Calculated properties

When cubic SrSnO3 (+2% uniaxial strain along [001]) is calculated with GGA-PBE (remark: without LO-TO splitting), the highest phonon wavenumber at q = 0 (without LO–TO splitting) is 664 1/cm.

We ran GGA-PBEsol on defect chalcopyrite CdAl2Se4 (I-4, no. 82) (+2.4% biaxial strain in the (001) plane) (remark: without LO-TO splitting) and found that its highest phonon wavenumber at q = 0 (without LO–TO splitting) is 367 1/cm.

When a sheet of MoSTe (+1% biaxial strain in its plane) is calculated with Stillinger-Weber (force field) (remark: without LO-TO splitting), the highest phonon wavenumber at q = 0 (without LO–TO splitting) is 483 1/cm.

We ran PET-OMAD-S (machine-learned potential) on ordered AlP0.5Sb0.5 (R3m, no. 160) (remark: without LO-TO splitting) and found that its highest phonon wavenumber at q = 0 (without LO–TO splitting) is 410 1/cm.

We ran SevenNet-l3i5+D3(BJ) (machine-learned potential) on ordered Sn0.5Si0.5O2 (Cmmm, no. 65) (on the lattice of GeSiO4) (remark: without LO-TO splitting) and found that its highest phonon wavenumber at q = 0 (without LO–TO splitting) is 1052 1/cm.

We ran LDA on CdI2-type PtSe2 (remark: without LO-TO splitting) and found that its highest phonon wavenumber at q = 0 (without LO–TO splitting) is 221 1/cm.

When unstrained GeTe (rhombohedral, R3m) is measured, the highest zone-centre phonon is 122 cm⁻¹ (A1 mode, Raman). We ran GGA-PBE on α-GeTe (-0.5% biaxial strain in the (11-20) plane) (remark: without LO-TO splitting) and found that its highest phonon wavenumber at q = 0 (without LO–TO splitting) is 143 1/cm.

We ran PET-OMat-S (machine-learned potential) on Ti2NP (R-3m, no. 166) (remark: without LO-TO splitting) and found that its highest phonon wavenumber at q = 0 (without LO–TO splitting) is 503 1/cm.